Calculated properties

crystal	system	method	remark	result
the second transition state in the aqueous oxidation of the Ge-Ge bond of GeH(GeH3)(OH)-GeH3 (a cluster model of germanium) by H2O2 with HF	3 further explicit waters, etchant at 1 mol/L, its parts already together, multistep oxidation; at this point: Ge-O forms, Ge-Ge breaks, O-O breaks and H transfer	B3LYP-D4/C-PCM	-	Ge-Ge distance (bond to the leaving group) 2.546 Å; magnitude of the imaginary frequency 508 cm-1
amorphous phase of Zn₂SiO₄	reaction Zn-O + NH3 → Zn-NH2 + H-O of one molecule with one Zn-O bond, at one 2.01 Å bond picked for a low transition state and for a low product, with the attacked Zn bonded to 4 O, and the leaving O to 1 Si and 2 Zn at angles of 94° and 143° to the bond, in the product	r2SCAN+rVV10	a learned potential made the glass; other bonds change too	Bader charge of the attacked Zn 1.26 e; Bader charge of the leaving O -1.46 e; Bader charge of the molecule's N -1.31 e; Bader charge of the transferred H 0.67 e